We ran DFT-PBEsol on CoMoN<sub>2</sub> in P6<sub>3</sub>mc and found that its enthalpy of formation is -0.2 eV atom⁻¹.